Task: estimate the r²SCAN on HSE06 geometries result for chlorine incorporated on the oxygen sublattice complexed with nitrogen incorporated on the oxygen sublattice in monoclinic ZrO$_{2}$ (charge +3, spin 1/2, on the O site with 3 Zr at a mean 2.09 Å and the O site with 3 Zr at a mean 2.09 Å, about C1 symmetry, nucleus: Zr with 7 O at 2.03 to 2.28 Å, 3.1 Å from the atom with the most spin) (remark: the isotropic part lacks core polarization; in a test radical the isotropic part was over 25% off the all-electron value).
Answer: ⁹¹Zr anisotropic hyperfine coupling constant b (A∥ = a + 2b) -2.99 MHz

Task: estimate the PBEsol on HSE06 geometries result for zirconium incorporated on the hafnium sublattice complexed with an interstitial copper atom in monoclinic HfO$_{2}$ (charge +2, spin 1/2, about C1 symmetry, nucleus: Zr with 7 O at 2.04 to 2.26 Å, part of the defect, 3.8 Å from the atom with the most spin) (remark: hardly checked against measurements for such a metal; the isotropic part lacks core polarization).
Answer: ⁹¹Zr anisotropic hyperfine coupling constant b (A∥ = a + 2b) -0.96 MHz

Task: estimate the DD-PBE0 on HSE06 geometries result for lanthanum incorporated on the hafnium sublattice complexed with an interstitial hydrogen atom in ordered Hf$_{0.5}$Zr$_{0.5}$O$_{2}$ (Pc) (polar orthorhombic phase, Hf and Zr in alternate (001) planes, charge +1, spin 1/2, about C1 symmetry, nucleus: Zr with 7 O at 2.02 to 2.30 Å, 4.01 Å from the atom with the most spin) (remark: a lower, rearranged state exists; the isotropic part lacks core polarization).
Answer: ⁹¹Zr anisotropic hyperfine coupling constant b (A∥ = a + 2b) -5.64 MHz